First-principles data

Task: estimate the HSE06@PBE result for a (11-20)-oriented w-BN surface (P6<sub>3</sub>mc) (film 6.4 angstroms in thickness).
Answer: ionization potential 7.3 eV